[ωB97X-D3(BJ)] the reactant complex of the gas-phase ligand exchange Ir(C2H4)2Cp + AlCl3 → Ir(C2H4)2Cl + AlCpCl2, singlet: C-Al Mayer bond order (longer additional bond between the two reactants) = 0.12, total Hirshfeld charge on the first reactant's atoms = 0.49 e